Formula & Space group & Method & Result \\
\hline
(001) zinc aluminum sulfide surface & P2_1 & r²SCAN & ionization potential (IP) 6.97 eV \\
Fe8Ni & P6_3/mmc & r²SCAN & net magnetization 2.48 Bohr magnetons per atom \\
(101) Sr2Al2TiO7 surface & P-42_1m & r²SCAN & ionization potential (IP) 5.85 eV \\
Co2BeGe & P-6m2 & r²SCAN & density 7.57 g/cm³; energy relative to the most stable decomposition products 311 meV per atom; cohesion energy 4.16 eV/atom; DOS(EF) 0.38 per eV per atom \\